Simulation summary

Task: estimate the HSE06 on r2SCAN geometries result for an O atom (bonded to 3 In and 1 Zn at 2.13 to 2.19 Å) in amorphous In-Zn oxide (In:Zn = 1:1) (defect-free, quenched sample 1) (remark: such values missed their lab check; a learned potential made the glass).
Answer: ¹⁷O quadrupole coupling C_Q (eQV_zz/h) 3.13 MHz

Q: What does HSE06 on r2SCAN geometries give for an O atom (bonded to 1 In and 2 Zn; 2.90 Å from the defect) at an O vacancy holding one H (charge +1; as H on metal; the missing O was bonded to 1 In and 3 Zn; nearest metals Zn at 2.0 Å, Zn at 2.0 Å, In at 2.4 Å, Zn at 2.4 Å and Zn at 3.2 Å) in amorphous In-Zn oxide (In:Zn = 1:3) (remark: such values missed their lab check; a learned potential made the glass)?
A: The ¹⁷O quadrupole coupling C_Q (eQV_zz/h) is 4.11 MHz.

Task: estimate the HSE06 on r2SCAN geometries result for an O atom (bonded to 4 In; 3.52 Å from the defect) at interstitial H (charge -1; as a hydroxyl; nearest metals In at 2.3 Å, Zn at 2.3 Å, In at 2.4 Å, In at 2.5 Å and In at 2.9 Å) in amorphous In-Zn oxide (In:Zn = 2:1) (remark: such values missed their lab check; a learned potential made the glass; it may ionize in a larger cell; metals trap two of the electrons, and in HSE06 such forms are almost never as stable as charge +1; includes a lasting rearrangement of the glass).
Answer: ¹⁷O quadrupole coupling C_Q (eQV_zz/h) -3.39 MHz

Task: estimate the HSE06 on r2SCAN geometries result for an O atom (bonded to 1 In, 1 Ga and 1 Zn; 2.76 Å from the defect) at interstitial H (charge -1; as H on metal; nearest metals Zn at 1.6 Å, Zn at 1.7 Å, In at 2.3 Å, Ga at 3.3 Å and Zn at 3.5 Å) in low-density amorphous structure of InGaZnO4 at 5.53 grams per cubic centimetre (remark: such values missed their lab check; a learned potential made the glass; usually not the lowest form at this charge).
Answer: ¹⁷O quadrupole coupling C_Q (eQV_zz/h) 6.00 MHz

Q: What does LAK on r2SCAN geometries give for an O atom (bonded to 3 In and 1 Ga at 1.97 to 2.22 Å) in amorphous In-Ga oxide (In:Ga = 3:1) (defect-free, quenched sample 3) (remark: such values missed their lab check; a learned potential made the glass)?
A: The ¹⁷O quadrupole coupling C_Q (eQV_zz/h) is -2.81 MHz.

Task: estimate the DFT-r2SCAN result for an O atom (bonded to 1 In and 2 Ga at 1.84 to 2.23 Å) in amorphous In-Ga oxide (In:Ga = 1:2) (defect-free, quenched sample 2) (remark: such values missed their lab check; a learned potential made the glass).
Answer: ¹⁷O quadrupole coupling C_Q (eQV_zz/h) 4.34 MHz and EFG asymmetry parameter η 0.69

Task: estimate the LAK on r2SCAN geometries result for an O atom (bonded to 1 In, 1 Ga and 1 Zn at 1.80 to 2.10 Å) in amorphous In-Ga-Zn oxide (In:Ga:Zn = 2:1:1) (defect-free, quenched sample 1) (remark: such values missed their lab check; a learned potential made the glass).
Answer: ¹⁷O quadrupole coupling C_Q (eQV_zz/h) 4.15 MHz

Q: What does HSE06 on r2SCAN geometries give for an O atom (bonded to 1 In and 3 Zn at 1.91 to 2.22 Å) in amorphous In-Ga-Zn oxide (In:Ga:Zn = 3:1:2) (defect-free, quenched sample 6) (remark: such values missed their lab check; a learned potential made the glass)?
A: The ¹⁷O quadrupole coupling C_Q (eQV_zz/h) is 4.43 MHz.

Q: What does DFT-r2SCAN give for an O atom (bonded to 3 Ga; 3.10 Å from the defect) at interstitial H (charge +1; as a hydroxyl; nearest metals Ga at 2.3 Å, Ga at 2.4 Å, Ga at 2.5 Å, Ga at 2.7 Å and Ga at 3.1 Å) in amorphous form of Ga2O3 (remark: such values missed their lab check; a learned potential made the glass)?
A: The ¹⁷O quadrupole coupling C_Q (eQV_zz/h) is 4.89 MHz and the EFG asymmetry parameter η is 0.22.

Q: What does DFT-r2SCAN give for an O atom (bonded to 3 In and 1 Zn; 3.16 Å from the defect) at an O vacancy (charge +2; the missing O was bonded to 3 In; nearest metals In at 2.1 Å, In at 2.3 Å, In at 2.5 Å, In at 2.9 Å and In at 3.4 Å) in amorphous In-Ga-Zn-O (In:Ga:Zn = 10:1:1) (remark: such values missed their lab check; a learned potential made the glass)?
A: The ¹⁷O quadrupole coupling C_Q (eQV_zz/h) is -2.62 MHz and the EFG asymmetry parameter η is 0.31.

Q: What does HSE06 on r2SCAN geometries give for an O atom (bonded to 1 In and 2 Zn; to 2 In and 2 Zn without the defect; 1.59 Å from the defect) at interstitial H (charge -1; as a hydroxyl; nearest metals In at 2.6 Å, Zn at 2.7 Å, In at 2.8 Å, Zn at 2.8 Å and Zn at 2.9 Å) in amorphous In-Zn mixed oxide with a molar In-to-Zn ratio of 1:2 (remark: such values missed their lab check; a learned potential made the glass; metals trap two of the electrons, and in HSE06 such forms are almost never as stable as charge +1; includes a lasting rearrangement of the glass)?
A: The ¹⁷O quadrupole coupling C_Q (eQV_zz/h) is -2.95 MHz.

Q: What does DFT-r2SCAN give for an O atom (bonded to 1 In and 2 Ga; 3.88 Å from the defect) at interstitial H (charge -1; as H on metal; nearest metals Ga at 1.7 Å, In at 2.0 Å, Ga at 2.7 Å, In at 3.3 Å and In at 3.3 Å) in amorphous In-Ga mixed oxide with a molar In-to-Ga ratio of 1:1 (remark: such values missed their lab check; a learned potential made the glass; usually not the lowest form at this charge)?
A: The ¹⁷O quadrupole coupling C_Q (eQV_zz/h) is 5.89 MHz and the EFG asymmetry parameter η is 0.42.

Q: What does DFT-r2SCAN give for an O atom (bonded to 3 In and 1 Zn; 3.20 Å from the defect) at an O vacancy holding two H (charge 0; as two H on metals; the missing O was bonded to 3 In and 1 Zn; nearest metals In at 1.9 Å, In at 2.5 Å, In at 2.5 Å, Zn at 2.6 Å and In at 3.6 Å) in amorphous In-Ga-Zn-O (In:Ga:Zn = 5:1:3) (remark: such values missed their lab check; a learned potential made the glass)?
A: The ¹⁷O quadrupole coupling C_Q (eQV_zz/h) is 2.90 MHz and the EFG asymmetry parameter η is 0.15.

Task: estimate the LAK on r2SCAN geometries result for an O atom (bonded to 3 In; 3.36 Å from the defect) at an O vacancy holding one H (charge +1; as H on metal; the missing O was bonded to 3 In; nearest metals In at 2.2 Å, In at 2.2 Å, In at 2.3 Å, In at 3.8 Å and In at 3.8 Å) in amorphous form of In2O3 (remark: such values missed their lab check; a learned potential made the glass).
Answer: ¹⁷O quadrupole coupling C_Q (eQV_zz/h) 4.69 MHz

Task: estimate the DFT-r2SCAN result for an O atom (bonded to 1 In, 1 Ga and 2 Zn; 2.77 Å from the defect) at interstitial H (charge -1; as H on metal; nearest metals Ga at 1.7 Å, Zn at 1.7 Å, Ga at 2.5 Å, Zn at 2.7 Å and Ga at 3.0 Å) in amorphous In-Ga-Zn-O (In:Ga:Zn = 1:2:1) (remark: such values missed their lab check; a learned potential made the glass; usually not the lowest form at this charge; includes a lasting rearrangement of the glass).
Answer: ¹⁷O quadrupole coupling C_Q (eQV_zz/h) -2.45 MHz and EFG asymmetry parameter η 0.76

Q: What does LAK on r2SCAN geometries give for an O atom (bonded to 1 In, 1 Ga and 2 Zn; 2.96 Å from the defect) at an O vacancy holding two H (charge +2; as one H on metal and a hydroxyl; the missing O was bonded to 2 Ga and 1 Zn; nearest metals Ga at 1.7 Å, Zn at 1.9 Å, Ga at 2.5 Å, Ga at 3.1 Å and In at 3.5 Å) in amorphous In-Ga-Zn-O (In:Ga:Zn = 1:3:2) (remark: such values missed their lab check; a learned potential made the glass)?
A: The ¹⁷O quadrupole coupling C_Q (eQV_zz/h) is -4.23 MHz.

Q: What does DFT-r2SCAN give for an O atom (bonded to 1 Ga and 2 Zn; 3.15 Å from the defect) at an O vacancy holding one H (charge -1; as H on metal; the missing O was bonded to 1 In and 3 Zn; nearest metals Ga at 1.5 Å, In at 1.8 Å, Zn at 2.5 Å, Zn at 2.6 Å and Zn at 3.3 Å) in amorphous In-Ga-Zn-O (In:Ga:Zn = 1:1:4) (remark: such values missed their lab check; a learned potential made the glass; metals trap two of the electrons, and in HSE06 such forms are almost never as stable as charge +1)?
A: The ¹⁷O quadrupole coupling C_Q (eQV_zz/h) is 4.90 MHz and the EFG asymmetry parameter η is 0.73.

Task: estimate the HSE06 on r2SCAN geometries result for an O atom (bonded to 2 In, 1 Ga and 1 Zn; 3.62 Å from the defect) at interstitial H (charge -1; as a hydroxyl; nearest metals Zn at 2.5 Å, Ga at 2.5 Å, In at 2.8 Å, Zn at 2.8 Å and In at 3.0 Å) in amorphous In-Ga-Zn oxide (In:Ga:Zn = 2:2:1) (remark: such values missed their lab check; a learned potential made the glass; metals trap two of the electrons, and in HSE06 such forms are almost never as stable as charge +1).
Answer: ¹⁷O quadrupole coupling C_Q (eQV_zz/h) 5.99 MHz

Q: What does DFT-r2SCAN give for an O atom (bonded to 1 Ga and 3 Zn; 2.71 Å from the defect) at interstitial H (charge -1; as a hydroxyl; nearest metals Zn at 2.3 Å, Zn at 2.4 Å, In at 2.5 Å, Ga at 2.6 Å and Ga at 2.8 Å) in amorphous In-Ga-Zn-O (In:Ga:Zn = 1:1:2) (remark: such values missed their lab check; a learned potential made the glass; it may ionize in a larger cell; metals trap two of the electrons, and in HSE06 such forms are almost never as stable as charge +1)?
A: The ¹⁷O quadrupole coupling C_Q (eQV_zz/h) is -2.94 MHz and the EFG asymmetry parameter η is 0.50.

Q: What does DFT-r2SCAN give for an O atom (bonded to 2 In and 2 Zn; 3.57 Å from the defect) at interstitial H (charge -1; as H on metal; nearest metals In at 1.9 Å, Ga at 2.0 Å, Ga at 2.1 Å, Ga at 2.8 Å and Zn at 3.4 Å) in amorphous In-Ga-Zn oxide (In:Ga:Zn = 4:2:3) (remark: such values missed their lab check; a learned potential made the glass; usually not the lowest form at this charge)?
A: The ¹⁷O quadrupole coupling C_Q (eQV_zz/h) is 3.07 MHz and the EFG asymmetry parameter η is 0.43.

Q: What does DFT-r2SCAN give for an O atom (bonded to 3 In and 1 Ga; 3.27 Å from the defect) at interstitial H (charge -1; as H on metal; nearest metals In at 1.9 Å, In at 1.9 Å, Ga at 2.7 Å, Zn at 3.0 Å and Zn at 3.0 Å) in amorphous In-Ga-Zn oxide (In:Ga:Zn = 3:1:1) (remark: such values missed their lab check; a learned potential made the glass; usually not the lowest form at this charge; includes a lasting rearrangement of the glass; the sign means little, as η is near 1)?
A: The ¹⁷O quadrupole coupling C_Q (eQV_zz/h) is 2.42 MHz and the EFG asymmetry parameter η is 0.92.

Task: estimate the LAK on r2SCAN geometries result for an O atom (bonded to 3 In and 1 Zn; 3.47 Å from the defect) at interstitial H (charge +1; as a hydroxyl; nearest metals Zn at 2.6 Å, In at 2.7 Å, Zn at 2.8 Å, In at 2.9 Å and In at 3.2 Å) in amorphous In-Zn oxide (In:Zn = 5:1) (remark: such values missed their lab check; a learned potential made the glass).
Answer: ¹⁷O quadrupole coupling C_Q (eQV_zz/h) -1.02 MHz

Q: What does DFT-r2SCAN give for an O atom (bonded to 2 Ga and 1 Zn; 3.89 Å from the defect) at interstitial H (charge -1; as H on metal; nearest metals Ga at 1.6 Å, Zn at 2.4 Å, Ga at 3.0 Å, Ga at 3.2 Å and Zn at 3.3 Å) in amorphous Ga-Zn mixed oxide with a molar Ga-to-Zn ratio of 1:1 (remark: such values missed their lab check; a learned potential made the glass; usually not the lowest form at this charge)?
A: The ¹⁷O quadrupole coupling C_Q (eQV_zz/h) is 4.07 MHz and the EFG asymmetry parameter η is 0.54.